When Re dissolved in W2C (P-31m, trigonal) (Δμi ≤ 0 and vacancy E_f ≥ 0 as the only bounds on the rich limits, no limits from other compounds) is calculated with PBEsol on r2SCAN geometries (remark: not checked against measurements), the W-rich equilibrium activation enthalpy of interstitial diffusion, with its most stable site as the zero of energy is 6.29 eV and the C-rich equilibrium activation enthalpy of interstitial diffusion, with its most stable site as the zero of energy is 6.39 eV.
We ran RPBE on r2SCAN geometries on dissolved Pt in V2N (P-31m) (rich limits set by the pure elements or spontaneous vacancies, ignoring other compounds) (remark: not checked against measurements) and found that its V-rich equilibrium activation enthalpy of interstitial diffusion, with its most stable site as the zero of energy is 4.12 eV and its N-rich equilibrium activation enthalpy of interstitial diffusion, with its most stable site as the zero of energy is 5.39 eV.
When Fe dissolved in HfC (Fm-3m, cubic) (Δμi ≤ 0 and vacancy E_f ≥ 0 as the only bounds on the rich limits, no limits from other compounds) is calculated with PBEsol on r2SCAN geometries (remark: not checked against measurements), the Hf-rich equilibrium activation enthalpy of interstitial diffusion, with its most stable site as the zero of energy is 2.97 eV and the C-rich equilibrium activation enthalpy of interstitial diffusion, with its most stable site as the zero of energy is 4.19 eV.
When Re dissolved in WSi2 (I4/mmm, tetragonal) (Δμi ≤ 0 and vacancy E_f ≥ 0 as the only bounds on the rich limits, no limits from other compounds) is calculated with optB86b-vdW on r2SCAN geometries (remark: not checked against measurements; may not be converged with the cell's size; this route is in doubt), the W-rich equilibrium activation enthalpy of interstitial diffusion, with its most stable site as the zero of energy is 8.94 eV and the Si-rich equilibrium activation enthalpy of interstitial diffusion, with its most stable site as the zero of energy is 9.87 eV.